Simulation summary

At the LAK on r2SCAN geometries level, an H atom (neighbours Zn at 1.59 Å (which has 3 O), In at 1.83 Å (5 O); nearest O at 2.53 and 2.58 Å) at interstitial H (charge -1; as H on metal; nearest metals Zn at 1.6 Å, In at 1.8 Å, Zn at 3.0 Å, Ga at 3.2 Å and In at 3.3 Å) in a-InGaZnO$_4$ cooled at a rate of 270 × 10¹² K/s (remark: such values missed their lab check, which had only other elements; a learned potential made the glass; usually not the lowest form at this charge; includes a lasting rearrangement of the glass) shows a nuclear quadrupole coupling constant C_Q of ²H of 0.094 MHz and a quadrupolar asymmetry parameter η$_Q$ of 0.14.